Calculated properties

compound	space group	case	method	remark	result
Y10In3Te3	P-62m	Se substituting for Te, 1 in 6	r²SCAN	-	a-axis lattice constant 8.961 Å; c-axis length 6.445 Å; average distance from the dopant site to its 11 nearest neighbors 3.323 Å; volumetric strain based on volume per atom -0.955 %
Ta₂TiC₃	Pmmm	-	rev-vdW-DF2	-	DOS near E_F (about ±0.4 eV) 0.320 states/eV per atom
CaFe₂SiP	I4mm	(100) surface, slab thickness = 3.9 Å	LDA+SOC	doubtful: it includes the strain energy of another functional's geometry	surface energy γ 2.16 J/m2
Sc₂PN	P4/mmm	-	LDA	-	volume per atom 14.4 Å³ per atom
Cs₂KI₃	P3̄m1	-	LDA	-	volume per atom 47.1 Å³ per atom
MoNi2Zn	P4/mmm	(110) surface, 5.6 Å film	HSE	-	work function φ 4.40 eV
AgAlO₂	Pna2₁	In_Ag, 1 in every 8 substituted	r²SCAN	-	a-axis lattice constant 5.390 Å; b-axis length 7.021 Å; c-axis length 5.461 Å; average distance from the dopant site to its 4 nearest neighbors 2.461 Å; volumetric strain based on volume per atom 1.447 %
Sc₄SbTeSeS	P2/m	-	r²SCAN	-	K_0 80 GPa
MgCdZnO₃	P2/m	neutral V_O (next to 2 Cd and 4 Mg), cell size N_atoms = 24	B1WC	-	computed max. energy gap near E_F 2.207 eV; computed electronic gap between occupied and empty levels 2.207 eV
MgIn₈	-	thin (001)-oriented layer, t ≈ 10 Å, outermost In atoms replaced with Al	GAM	doubtful	DOS near E_F (about ±0.2 eV) 0.394 states/eV per atom
BeCu₂GeTe₄	I4̄	neutral Geᵢ, cell size N_atoms = 40	LDA	-	computed max. energy gap near E_F 0.480 eV; computed electronic gap between occupied and empty levels 0.000 eV
CuSbS₂	P1̄	neutral V_Sb, supercell size: 32 atoms, reference: pure elements	PET-MAD-S 1.6 (machine-learned potential)	-	E_form 1.17 eV
In₅GaTe₄Se₂	P3m1	neutral V_Se (next to 6 In), supercell size: 36 atoms, reference: pure elements	GGA-PBEsol	-	E_form 1.28 eV
L12 PtCu₃	-	-	vdW-DF3-opt2	doubtful	average electron speed at the Fermi level 5.163 10⁵ m/s
Ba₂TiSnO₆	Amm2	neutral Snᵢ, supercell size: 30 atoms, reference: pure elements	HSE	doubtful: it includes the strain energy of another functional's geometry	E_form 9.78 eV
Ti5Sb	Cmmm	(010) surface, 13.0 Å film	r2SCAN+SOC	-	DOS near E_F (about ±0.2 eV) 1.426 states/eV per atom
Ba₃SiO₅	I4/mcm	Na_Si, 1 in every 4 substituted	r2SCAN+rVV10	-	M_tot per cell 3 Bohr magnetons; maximum atom-resolved spin moment 0.519 Bohr magnetons
1T-SiTe₂	-	Ag_Si, 1 in every 9 substituted	vdW-DF-C09	doubtful: it includes the strain energy of another functional's geometry	substitutional energy 0.48 eV
AgCu₁₉	P1̄	Li_Cu (site 9 of 10), 1 in every 38 substituted	r²SCAN	-	a-axis lattice constant 4.413 Å; b-axis length 5.713 Å; c-axis length 9.890 Å; average distance from the dopant site to its 12 nearest neighbors 2.545 Å; volumetric strain based on volume per atom 0.116 %
hexagonal WSi₂	P6₂22	Fe_W, 1 in every 9 substituted	TASK	-	M_tot per cell 2.029 Bohr magnetons; maximum atom-resolved spin moment 2.355 Bohr magnetons
MgLaPd₂Ge₂	P3̄m1	(101̄0) surface, slab thickness = 3.7 Å	v2-sregTM	-	work function φ 4.15 eV
TiSi₃TaC₅	P3m1	neutral Liᵢ, cell size N_atoms = 40	r2SCAN+SOC	-	DOS near E_F (about ±0.4 eV) 0.179 states/eV per atom
Sn2GeSi	P21/m	(001) surface, 14.0 Å film, hydrogen-capped	r2SCAN+rVV10	-	E_vac − E_VBM 4.59 eV
LiTaRuSi	F-43m	(110) surface, 10.6 Å film	r²SCAN	-	surface energy γ 2.30 J/m2
Co₂Ni₂InSb	P6̄m2	(112̄0) surface, slab thickness = 4.2 Å	r²SCAN	not the ground state; doubtful	surface energy γ 0.99 J/m2
Ca2Mg3Ag	P63/mmc	-	r²SCAN	-	a-axis lattice constant 6.117 Å; c-axis length 9.624 Å; theoretical density 2.779 g/cm3; average nearest-neighbor distance ⟨d_NN⟩ 3.136 Å; shortest interatomic distance d_min 2.966 Å
Sc₄AsS₂	P2₁/m	Si_As, 1 in every 4 substituted	r2SCAN+D3(BJ)	-	DOS near E_F (about ±0.4 eV) 0.556 states/eV per atom
LaY₂ScIn₄	R3̄m	neutral In_Y, cell size N_atoms = 32	HSE	-	DOS near E_F (about ±0.4 eV) 0.514 states/eV per atom
Li₂Mg₂BiAs	P4̄m2	-	HSE	-	computed max. energy gap near E_F 1.125 eV; computed electronic gap between occupied and empty levels 1.125 eV
Sr₃Ga₄	Immm	(100) surface, slab thickness = 4.3 Å	r²SCAN	-	work function φ 2.55 eV
Hf₆In₂S	Fm3̄m	(111) surface, slab thickness = 15.8 Å	r²SCAN	-	work function φ 4.03 eV
CaSc₂Pt₃	P4/mmm	Ag_Pt (14-fold site), 1 in every 12 substituted	HSE	doubtful	substitutional energy 1.93 eV